Calculated properties

Crystal  Symmetry  Case  Theory  Remark  Result  observed
Y4Sb3S  #65  neutral V_Sb defect (site 1 of 2), 32-atom cell, from the pure elements  PET-MAD-S 1.6 (machine-learned potential)  -  E_form 3.58 eV  -
NaLiTiTeO6  #146  -  MACE-MPA-0 (machine-learned potential)  -  C44 15.02 GPa; largest normal-mode wavenumber at the simulation cell's Brillouin-zone center 659.4 1/cm; energy relative to the composition-weighted average of Na2TiTeO6 and Li2TiTeO6 in their R3 forms 1.490 meV/atom; polycrystalline Poisson's ratio ν (Hill average) 0.233; aggregate compressional wave velocity VP 4.778 km/s; transverse wave speed cT in a polycrystalline solid 2.819 km/s  -
MnCoO4  #12  two-dimensional crystal, 1 layer  rVV10  -  ΔEf -1.33 eV/atom  -
Lu3ScNi2Ga2  #107  -  r²SCAN  -  density 9.115 g cm⁻³; mean nearest-neighbour (NN) spacing 2.845 angstrom; lattice constant a 4.692 angstrom; unit-cell parameter c 13.68 angstrom; avg. distance from Sc to its 14 NNs 3.068 angstrom; avg. distance from Lu to its 14 NNs 3.107 angstrom  -
Ga4AlAs2Sb3  #8  neutral V_Sb defect (next to 4 Ga), 30-atom cell, from the pure elements  PET-MAD-S 1.6 (machine-learned potential)  -  E_form 3.12 eV  -
BaHBr2  #10  -  GGA-PBEsol  -  cell volume per atom 27.6 A^3/atom  -
CsInVCl6  P312  -  TASK  not the ground state  CBM effective mass 1.98 m_e  -
RbMgBO3  #198  neutral V_Rb defect, 24-atom cell  EV93  -  cell spin magnetic moment 1.001 μ_B; largest atomic spin magnetic moment 0.099 μ_B  -
CaLaCd2  Fm-3m  Sc substituting for Ca, 25% Sc  AM05  -  average DOS within approximately ±0.4 eV of the Fermi level 0.801 states/eV per atom  -
Mg2ZnSi  #38  -  PET-OMAD-S (machine-learned potential)  -  cell volume per atom 18.5 A^3/atom  -
Al4P3N  #221  -  HSE  -  average DOS within approximately ±0.4 eV of the Fermi level 0.189 states/eV per atom  -
In5Ga2P5As2  #44  -  HSE  -  calculated largest energy gap near the Fermi level 1.123 eV; calculated HOMO-LUMO gap 1.123 eV  -
WRu3  I4/mmm  (100) surface, 5.7 Å film  r2SCAN+SOC  -  workfunction 4.74 eV  -
ZrSiO4  #141  Ga_Zr defect, 1 in 6  DSH  doubtful: the moment doesn't fit the electron count, so bands are partly filled on this k-mesh  calculated largest energy gap near the Fermi level 5.830 eV; calculated HOMO-LUMO gap 0.000 eV; cell spin magnetic moment 0.750 μ_B; largest atomic spin magnetic moment 0.097 μ_B  undoped ZrSiO4 (body-centred tetragonal, I41/amd): band gap 6.5 eV (approximate experimental value)
YIr2GaSi  P4/nmm  -  GGA-PBEsol  -  cell volume per atom 16.9 A^3/atom  -
La4IrPdTe2  #10  neutral V_Te defect (site 1 of 2), 32-atom cell  r²SCAN  -  average outward displacement of the defect's nearest neighbors 0.038 angstrom; maximum displacement of a host atom from its unrelaxed position 0.053 angstrom  -
ZrSn2PtSe8  #5  two-dimensional crystal, 2 layers  HSE  -  ionisation energy 6.45 eV  -
ordered Ba0.25Sr0.75O2  #69  -  HSE  -  cell volume per atom 16.0 A^3/atom  -
BaCaZn  #11  -  r²SCAN  -  average DOS within approximately ±0.4 eV of the Fermi level 0.927 states/eV per atom  -
Ti3Ni4Si4  #12  neutral Ti_Ni defect, 33-atom cell, from the pure elements  r2SCAN+rVV10  doubtful: it includes the strain energy of another functional's geometry  E_form 2.04 eV  -
3R beta-CuCNS  -  Te_N defect, 1 in 13  GGA-PBEsol  doubtful: differences from other cells or methods may come from unequal k-meshes, smearings or other settings  calculated HOMO-LUMO gap 0.000 eV  -
AgBSe2  -  Ga_B defect in a sheet, 1 in 8  HSE  -  substitution energy -1.04 eV  -
ScIrGa2  P21/m  (001) surface, 9.6 Å film  r²SCAN  -  surface energy per unit area 1.24 J m-2  -
Zn2SnSe4  #121  Sb_Sn defect, 1 in 5  HSE  -  substitution energy 1.54 eV  -